Simulation summary

Q: What does HISS give for an As dangling bond backed by one each of As, Ga and In, with a NH2 group added, near the interface of Al2O3 on As-terminated In0.5Ga0.5As(001) (0.9 Å into the In0.5Ga0.5As from interface 1, the upper As-terminated (001) face of In0.5Ga0.5As against Al2O3) (remark: one site in one model; shallow levels aren't counted; a lower structure may be missing; the passivant also bonds to other atoms; its depth differs with its charge)?
A: The stable charge from the valence band maximum to the conduction band minimum of In0.5Ga0.5As is 0.00 e.

Task: estimate the hybrid DFT (HSE06) result for an As vacancy near the interface of In0.5Al0.5As strained in-plane to the In0.5Ga0.5As(001) lattice (5.1 Å into the In0.5Al0.5As from interface 1, at a site bonded to 2 Al + 2 In) (remark: one site in one model; shallow levels aren't counted).
Answer: stable charge from the valence band maximum to the conduction band minimum of In0.5Ga0.5As 1 e